First-principles data

Crystal, Symmetry, Case, Theory, Result
Ho2Ni3Si5, "Ibam, no. 72", -, r2SCAN, spectral bandwidth of optical hyperbolicity 0.00 eV; C*ab 0.0; CIELAB lightness 75; a* (CIE 1976 L*a*b*) 0.00; b* (yellowness/blueness) 0.0; lowest principal plasma energy 2.71 eV
Ti4GeN3, P63/mmc, (10-13) surface, r2SCAN+rVV10, E_surf 2.3 J/m2
HfIr6InB, "F-43m, no. 216", -, r2SCAN, bulk elastic modulus 285 GPa
Cs2Ag(001) slab, "P2_1/m, no. 11", -, r2SCAN, E_vac − EF 2.1 eV